DFT results

Within r²SCAN+rVV10//rev-vdW-DF2, CHCHCH(ads) → C2H2(ads) + CH(ads) on Ni(111) (remark: not checked against measurements) is found to have a reaction energy for separately adsorbed reactants and products of -0.17 eV.